DFT results

PBE predicts that rhombohedral CLiNO (R3m) has a density of 1.78 g/cm³, an energy above competing phases of 117 meV/atom and a cohesive energy of 5.45 eV/atom.
r2SCAN gives CsCl-type TlY (Pm-3m) a net magnetic moment of 0.00 μB per atom.
r²SCAN+rVV10 gives tetragonal rubidium protactinium selenide RbPaSe<sub>3</sub> (I4/mcm) a density of 5.73 g/cm³ and a cohesive energy of 4.75 eV/atom.
r2SCAN predicts that tetragonal intermetallic GdCu<sub>2</sub>Sn<sub>2</sub> (P4/nmm) has a density of 8.49 g/cm³, an energy above competing phases of 20 meV/atom, a cohesive energy of 4.04 eV/atom and a states at Fermi level of 0.30 per eV per atom.
PBE predicts that hexagonal lutetium hafnium sulfide LuHfS<sub>2</sub> (P6<sub>3</sub>/mmc) has a shear modulus of 73.6 GPa and a Young's modulus of 184 GPa.
r2SCAN gives hexagonal intermetallic EuPtBi (P6<sub>3</sub>mc) a net magnetic moment of 0.00 μB per atom.
G0W0 with spin-orbit coupling predicts that monoclinic palladium bromide PdBr<sub>2</sub> (C2/c) has a calculated band gap of 2.06 eV.
r2SCAN predicts that orthorhombic intermetallic GdPt<sub>2</sub>Au<sub>2</sub> (Cmmm) has a mass that the first step takes up as N2 of 0.4 %.